Simulation summary

| compound | symmetry | method | computed VBM–CBM gap [eV] |
|---|---|---|---|
| Sb6O8Te | R-3 | HSE06 | 2.46 |